(10-10) NiWP2 surface [P6_3/mmc], 5.7 Å slab by DFT-r2SCAN => avg. NN distance rNN 2.285 angstrom, vertical distance between the film's topmost and bottommost nuclei 4.741 angstrom, min. internuclear distance 2.180 angstrom
PtCoGa [P-1] by DFT-PBEsol => volume per atom 13.1 Å^3/atom
Fe2O3 [R-3c] by DFT-HSE06 => electronic density of states near the Fermi level (within about 0.4 eV) 0.000 states/eV per atom, largest atomic spin magnetic moment 0.934 Bohr magnetons [experiment: Fe2O3 (hematite, R-3c): ordered moment = 4.9 μB (for Fe, bulk)]
Al4PAsSb2 [Pmm2], N incorporated on the P sublattice, on 1 of 4 sublattice sites by DFT-r2SCAN => lattice parameter along the a axis 4.098 angstrom, length of lattice vector b 8.205 angstrom, unit-cell parameter c 5.801 angstrom, mean dopant–neighbour distance over the 4 closest atoms 2.015 angstrom, relative change in volume per atom -3.886 %
InGa6Sb7 [Cm], neutral Ga vacancy (site 4 of 6), supercell size: 42 atoms by DFT-r2SCAN => mean radial shift ⟨Δr⟩ of the defect's first neighbours (negative if inward) -0.248 angstrom, largest displacement of a host atom 0.344 angstrom
InTiF5 [Imm2] by DFT-PBEsol => calculated energy gap 1.51 eV
NbVCu2Ge4 [P4mm], Mo incorporated on the vanadium sublattice, on 1 of 4 sublattice sites by r2SCAN+rVV10+SOC (remark: doubtful: it includes the strain energy of another functional's geometry) => energy of substitution 0.39 eV
TiSi4TaC6 [P3m1], neutral Ti vacancy, 48-atom cell by DFT (LDA) => electronic density of states near the Fermi level (within about 0.4 eV) 0.229 states/eV per atom